- Cu2InO4(001) surface (space group C2/m): DFT (r2SCAN) E_vac − E_F 6.4 eV
- Sr2ReN3(10-1) surface (space group C2/c): DFT (r2SCAN) E_vac − E_F 2.2 eV
- CsCl-type ScZn(110) surface: DFT (r2SCAN) E_vac − E_F 3.9 eV
- L21 Co2TaGa(111) surface: DFT (r2SCAN) E_vac − E_F 4.8 eV